DFT-r2SCAN gives La<sub>2</sub>Y<sub>3</sub>Ge<sub>4</sub> (P2<sub>1</sub>/c, no. 14) a mean La Bader volume of 24.3 Å^3, a mean Y Bader volume of 17.1 Å^3 and a mean Ge Bader volume of 33.3 Å^3.
DFT-r2SCAN gives CuAg<sub>14</sub>Ge (Amm2, no. 38) a mean Cu Bader volume of 13.8 Å^3, a mean Ag Bader volume of 17.1 Å^3 and a mean Ge Bader volume of 17.6 Å^3.